DFT results

Calculations on Ge7C (#215) with MACE-MPA-0 (machine-learned potential) yield a compression modulus of 78 GPa.
With DFT (PBE), we obtain for Al4AsP3 (#215) a compression modulus of 79 GPa.
Calculations on Mo2AlN3 (#155) with PET-OMat-S (machine-learned potential) yield a compression modulus of 297 GPa.
Calculations on Hg3Bi2S2Cl8 (#12) with SevenNet-l3i5+D3(BJ) (machine-learned potential) yield a compression modulus of 32 GPa.
Calculations on Li3NbTe2S2 (#35) with DFT (PBE) yield a compression modulus of 10 GPa.
Calculations on Li2H4O2BrCl (#11) with SevenNet-0 (machine-learned potential) yield a compression modulus of 24 GPa.
Calculations on Hg7SeSTe5 (Cm) with MACE-MPA-0+D3(BJ) (machine-learned potential) yield a compression modulus of 39 GPa.
With rigid-ion Morse (force field), we obtain for LiAl5O8 (#53) a compression modulus of 242 GPa.
With SevenNet-0 (machine-learned potential), we obtain for YFePt4 (#187) a compression modulus of 162 GPa.
With MACE-MPA-0 (machine-learned potential), we obtain for Ti4Al3Si5 (#8) a compression modulus of 129 GPa.
Calculations on cubic CsPbF3 with DFT (PBEsol) yield a compression modulus of 49 GPa.
Calculations on Ga3P2N (#36) with DFT (PBEsol) yield a compression modulus of 109 GPa.
With SevenNet-l3i5+D3(BJ) (machine-learned potential), we obtain for InGaAl2O6 (#146) a compression modulus of 200 GPa.
Calculations on SnGe2SeTe2 (#156) with DFT (PBE) yield a compression modulus of 32 GPa.
With DFT (PBE), we obtain for Zn5S2Se2Te (#119) a compression modulus of 58 GPa.
Calculations on W2MoTeO12 (#1) with MACE-MPA-0 (machine-learned potential) yield a compression modulus of 76 GPa.
With MACE-MPA-0 (machine-learned potential), we obtain for B6P5N (#157) a compression modulus of 155 GPa.
Calculations on Sc4PdPtCd2Zn4 (#8) with PET-OMAD-S (machine-learned potential) yield a compression modulus of 103 GPa.
Calculations on HfZrN2 (#12) with PET-OMAD-S (machine-learned potential) yield a compression modulus of 253 GPa.
With rev-vdW-DF2, we obtain for B1 NaF a compression modulus of 42 GPa. Experimentally, it has a bulk modulus of 46.5 GPa (ultrasonic).
With PET-OMat-S (machine-learned potential), we obtain for zinc-blende GaSb a compression modulus of 46 GPa. Experimentally, GaSb (F-43m) has a bulk modulus of 56.1 GPa (4-coordinated).
With DFT (PBEsol), we obtain for ScInN2 (#123) a compression modulus of 195 GPa.
With PET-OMAD-S+D3(BJ) (machine-learned potential), we obtain for In3P2Sb (#21) a compression modulus of 60 GPa.
With MACE-MPA-0 (machine-learned potential), we obtain for Ni2Cu3Ag (#38) a compression modulus of 138 GPa.